DFT results

Formula, Space group, System, Method, Remark, Quadrupole coupling eQVzz/h of ¹⁷O [MHz], Net spin on the atom (in its Voronoi cell) [electrons]
corundum (aluminum(III) oxide), -, "Ag_i, charge 0, spin 1/2, about C3 symmetry, nucleus: O with 3 Al at 1.80 to 1.90 Å and 1 Ag at 2.22 Å, 2.46 Å from the atom with the most spin, mean of 3 alike", r2SCAN on HSE06 geometries, this charge is never the stable one, 2.43, 0.108
HfZrO4, Pc, "Ga on Hf's site next to Y on Hf's site, polar orthorhombic phase, Hf and Zr in alternate (001) planes, charge -1, spin 1/2, about C1 symmetry, nucleus: O with 2 Hf at 2.05 to 2.14 Å and 1 Zr at 2.16 Å, 4.98 Å from the atom with the most spin", r2SCAN on HSE06 geometries, "a lower, rearranged state exists", 0.98, 0.031
monoclinic HfO2, P21/c, "In on Hf's site next to Zr on Hf's site, charge 0, spin 1/2, about C1 symmetry, nucleus: O with 3 Hf at 2.16 to 2.25 Å and 1 In at 2.21 Å, 2.62 Å from the atom with the most spin", r2SCAN on HSE06 geometries, -, -1.27, 0.023